Computed values

HSEsol run on tetragonal Zr2TiO6 (space group I4/mmm, #139) finished: calculated band gap = 2.84 eV
LDA run on trigonal AuGaS2 (space group P3m1, #156) (remark: doubtful) finished: density of states within about 0.2 eV of the Fermi energy = 0.145 states/eV per atom
WC run on monoclinic ScInYGaN4 (space group P2/m, #10), uniaxial strain ∥ [100]: +1.6% finished: calculated band gap = 0.17 eV
MACE-MPA-0 (machine-learned potential) run on rhombohedral Pb4S2SeTe (space group R3m, #160), (0001) biaxial strain, ε = -2% finished: average volume per atom = 29.4 Å3/atom
PET-OMat-S (machine-learned potential) run on Mn2TeSe (space group R-3m) finished: enthalpy of formation = -0.21 eV atom⁻¹
GLLB-SC run on trigonal Mg2Cd4S3Se3 (space group P3m1, #156), at a pressure of 2 GPa finished: calculated band gap = 2.26 eV
HSE06@PBE run on NaAlO2 (space group R3m), at 4.5 GPa finished: calculated band gap = 5.24 eV
rev-vdW-DF2 run on hexagonal GeSb4Te7 (space group P-3m1), -1% uniaxial strain along [0001] (remark: doubtful: the gap is so narrow that the bands may be crossed or inverted) finished: calculated band gap = 0.07 eV; vs expt.: GeSb4Te7 (amorphous): optical gap 0.5 eV (film, optical transmission)
PBE+D3(BJ) run on trigonal Nb2WReS8 (space group P3m1, #156) finished: density = 6.281 g/cm³, average distance from each atom to its closest neighbor = 2.429 angstrom, a-axis length = 3.239 angstrom, unit cell dimension c = 23.63 angstrom, average nearest-neighbor distance at the 6-coordinate Re site = 2.392 angstrom
r2SCAN run on cubic TiTa2 (space group Fd-3m, #227), constrained to the HfTa2 lattice (remark: doubtful) finished: minimum optical phonon frequency ω_min at the Γ point (imaginary modes negative) = -38.87 cm^-1
PBEsol run on rhombohedral Ir3NiSi4 (space group R3, #146), constrained to the Co3NiSi4 lattice finished: density of states within about 0.2 eV of the Fermi energy = 0.242 states/eV per atom
PBEsol run on hexagonal Ti4MoN3 (space group P63/mmc, #194) finished: enthalpy of formation = -1.47 eV atom⁻¹